Calculated properties

A neutral titanium interstitial (Ti_i) in tetragonal LaTi2Ir2 intermetallic [No. 139] (25-atom cell) was studied in optB88-vdW, where its DOS near EF (about ±0.4 eV) equals 0.815 states/eV per atom.
A neutral Ca interstitial in SrCa3Pd4 [P4/mmm] (32-atom cell) was studied in DFT (PBEsol), where its DOS near EF (about ±0.4 eV) equals 0.356 states/eV per atom.
Within HSE06 hybrid DFT, neutral ruthenium on the nickel site (Ru_Ni) (site 2 of 3) in triclinic Nb2Ru3Ni3Al4 intermetallic [No. 1] (36-atom cell) is found to have a DOS near EF (about ±0.4 eV) of 0.331 states/eV per atom.
Within r2SCAN meta-GGA, a neutral vacancy on the palladium sublattice (V_Pd) in tetragonal SrPdZnGa2 intermetallic [No. 119] (25-atom cell) is found to have a DOS near EF (about ±0.4 eV) of 0.454 states/eV per atom.
Within PBEsol+D3(BJ), hexagonal barium calcium gallium silicide BaCaGa2Si2 [No. 194] is found to have a DOS near EF (about ±0.4 eV) of 0.393 states/eV per atom.
A neutral nitrogen interstitial (N_i) in orthorhombic La5Ru2Zn intermetallic [No. 69] (32-atom cell) was studied in HISS, where its DOS near EF (about ±0.4 eV) equals 0.657 states/eV per atom.
Within DFT-LDA, a neutral W-on-Mo antisite (next to 6 Mo and 2 W) in WMo8 [I4/mmm] (27-atom cell) is found to have a DOS near EF (about ±0.4 eV) of 0.644 states/eV per atom.
A neutral Al-on-Ti antisite in TiW2Al5 [P4/mmm] (32-atom cell) was studied in r2SCAN+SOC, where its DOS near EF (about ±0.4 eV) equals 0.524 states/eV per atom.
Within DFT (PBEsol), a neutral zinc interstitial (Zn_i) in cubic zinc chromium telluride ZnCr2Te4 [No. 227] (28-atom cell) is found to have a DOS near EF (about ±0.4 eV) of 0.336 states/eV per atom, a spin polarisation of the electronic states near the Fermi level of 43.20 %, a net μ_spin per cell of 25.03 μ_B and a maximum spin magnetic moment on a single atom of 3.146 μ_B.
Within WC, NiCuAl2 [Fm-3m] is found to have a DOS near EF (about ±0.4 eV) of 0.241 states/eV per atom.
orthorhombic niobium tungsten selenide NbW3Se8 [No. 25] was studied in LAK, where its DOS near EF (about ±0.4 eV) equals 0.247 states/eV per atom.
Pd9AgSn2 [P4/mmm] was studied in mBEEF, where its DOS near EF (about ±0.4 eV) equals 0.742 states/eV per atom.